When CrI6Ti (R3) is calculated with LDA+U, the largest spin moment on one atom is 3.522 μB.

When C2SiSn(11-20) (R3m) (10.0 Å thick layer) is calculated with HSE06, the calculated band gap is 1.12 eV.

We ran vdW-DF-cx on KLa2RbTe4(010) (C2/m) (7.1 Å thick layer) and found that its ionization potential is 3.87 eV.

When a vanadium dopant on a W site (next to 5 S and 1 Te) in S5Te3W4 (Cm) (1 in every 8 substituted) is calculated with PBE+D3(BJ), the substitution energy is -0.37 eV.